Formula & Theory & Shortest adsorbate-surface Ti-Ti bond length [Å] & Shortest Ti–Al bond length between adsorbate and surface [Å] & Shortest C–Al bond length between adsorbate and surface [Å] & Shortest I–Al bond length between adsorbate and surface [Å] & Internal Ti-C bond length of the adsorbate [Å] & Internal Ti-H bond length of the adsorbate [Å] \\
\hline
Ti(CH3CH(CH2)CH3)I3 adsorbed on Al-terminated γ-TiAl(110) & rev-vdW-DF2 & 2.74 & 2.75 & 2.15 & 2.72 & 2.47 & 2.08 \\